DFT results

- V3Fe2 intermetallic in P4/mmm, tetragonal, (1 1 0) slab, t_film = 8.1 Å: r²SCAN (remark: doubtful) workfunction 4.51 eV
- Ti3FeIr2 intermetallic in P4/mmm, tetragonal, (1 1 0) slab, t_film = 10.3 Å: PBEsol workfunction 4.51 eV
- Au1 C2 Sb1 Ti4 (11-20) in P-6m2, hexagonal, t_film = 4.7 Å: HSE06 workfunction 3.78 eV
- MgRhCuSn intermetallic in F-43m, cubic, (1 1 0) slab, t_film = 11.1 Å: r²SCAN workfunction 4.22 eV
- Zr3CuAl3Si2 in P-62m, (10-10) surface, 5.8 Å film: r²SCAN workfunction 3.45 eV
- S2 Se2 Sn1 V1 in P2/m, monoclinic, two-dimensional structure, N = 2 layers: PBEsol+SOC workfunction 5.64 eV
- Ti2ZnGe3 (titanium zinc germanide) in Amm2, orthorhombic, (0 1 0) slab, t_film = 9.1 Å: PBEsol workfunction 4.63 eV
- TaRh3 intermetallic, (0001)-oriented film, around 11 Å in thickness: r²SCAN workfunction 4.93 eV
- Zr5Te4 in I4/m, (001) surface, 5.7 Å film: r²SCAN workfunction 3.65 eV
- C1 N2 Nb1 Zr2 (11-20) in P-3m1, trigonal, t_film = 9.6 Å: PBEsol workfunction 3.07 eV
- La2GaAl5 intermetallic in Amm2, orthorhombic, (0 1 0) slab, t_film = 16.5 Å: r²SCAN+SOC workfunction 3.47 eV
- YRe4Si2 in P42/mnm, (001) surface, 10.3 Å film: HSE06 workfunction 4.60 eV
- Sc5RhGa4 intermetallic in P4/mmm, tetragonal, (1 0 1) slab, t_film = 12.9 Å: HSE06 workfunction 3.39 eV
- Ni2ZrGe2 (nickel zirconium germanide) in I4/mmm, tetragonal, (1 0 0) slab, t_film = 5.7 Å: HSE06 workfunction 4.44 eV
- IrPd3 in I4/mmm, (100) surface, 7.8 Å film: PBEsol workfunction 5.34 eV
- V2Pt3 in I4/mmm, (110) surface, 5.7 Å film: HSEsol workfunction 5.05 eV
- La2NiAu2 intermetallic in C2/m, monoclinic, (0 0 1) slab, t_film = 10.5 Å: TASK workfunction 2.10 eV
- SrNi4In2 intermetallic in I4/mcm, tetragonal, (1 0 1) slab, t_film = 8.3 Å: vdW-DF-cx workfunction 3.04 eV
- AuSnBi intermetallic in F-43m, cubic, (1 1 0) slab, t_film = 7.2 Å: r²SCAN (remark: doubtful: the k-mesh, or the interpolation on it, may be too coarse) workfunction 4.20 eV
- Ag7Al3 intermetallic in P-1, triclinic, (1 0 0) slab, t_film = 7.8 Å: HSE06 (remark: doubtful) workfunction 4.25 eV
- CaCu2Al in P63/mmc, (10-10) surface, 3.6 Å film: r²SCAN (remark: doubtful) workfunction 3.09 eV
- Sc3Ru2Ni in P4/mmm, (110) surface, 4.5 Å film: PBEsol workfunction 3.98 eV
- Sc4FeGa3 intermetallic in P4/mmm, tetragonal, (1 1 0) slab, t_film = 6.8 Å: PBEsol workfunction 3.95 eV
- MgPt2Al intermetallic in P4/mmm, tetragonal, (1 1 0) slab, t_film = 6.1 Å: HSE12s+SOC workfunction 4.41 eV
- Sc4PtIn3 in P4/mmm, (110) surface, 11.4 Å film: PBEsol workfunction 3.80 eV
- CeRuSn intermetallic in C2/m, monoclinic, (0 0 1) slab, t_film = 14.4 Å: r²SCAN workfunction 4.13 eV
- C1 Nb2 Se2, point defect N_C in a sheet, 1 out of 9: PBEsol workfunction 5.01 eV
- MoCr8 intermetallic, (101)-oriented film, roughly 8 Å in thickness, corresponding to a {310} face of the cubic parent: HSE06 workfunction 4.10 eV
- ScZrSnC (scandium zirconium tin carbide) in P6_3mc, hexagonal, (11-20) slab, t_film = 6.7 Å: GAM workfunction 3.06 eV
- Y3ZnGa3Ge2 (yttrium zinc gallium germanide) in P-62m, hexagonal, (10-10) slab, t_film = 18.3 Å: WC workfunction 3.06 eV
- Zr6RuIn in R-3, (10-10) surface, 11.7 Å film: PBEsol workfunction 3.64 eV
- CaVGe3 (calcium vanadium germanide) in P6_3/mmc, hexagonal, (10-10) slab, t_film = 21.3 Å: GAM workfunction 3.86 eV